DFT results

According to PBE0, ordered Cs1.5Rb0.5Li2SiO4 (space group P1) (remark: doubtful: it includes the strain energy of another functional's geometry) has an enthalpy of mixing ΔH_mix from the P-1 end members Rb2Li2SiO4 and Cs2Li2SiO4 of 1.094 meV per atom.